r²SCAN gives KMgH9C2O10 in P-1, #2 a m_e* of 0.60 mₑ.

r2SCAN+U gives CsMgCrF6 in P312, #149 a m_e* of 20.00 mₑ.

r²SCAN gives Cs3GdSb2O6 in P-3m1 a m_e* of 1.70 mₑ.

r2SCAN+rVV10 predicts that C10H18O6Zn in P21/c, #14 has a m_e* of 2.30 mₑ.

r2SCAN+rVV10 gives InAlS2 in C2/m, #12 a m_e* of 0.59 mₑ.

r2SCAN+rVV10 gives FrK4Cl5 in Immm, #71 a m_e* of 0.44 mₑ.

r2SCAN+rVV10 gives Rb2Li2P2S6 in C2/m, #12 a m_e* of 0.66 mₑ.

r²SCAN gives β-Al2TiO5 in Cmcm, #63 a m_e* of 2.90 mₑ.

r2SCAN+rVV10 predicts that SnGeI4 in P2/m, #10 has a m_e* of 0.36 mₑ.

r2SCAN+rVV10 gives C4H5ON2Br in P-1 a m_e* of 4.90 mₑ.

r2SCAN+rVV10 gives Na2LiInBr4 in Cmcm, #63 a m_e* of 1.20 mₑ.

r²SCAN gives SrHClF2 in P21/m a m_e* of 0.49 mₑ.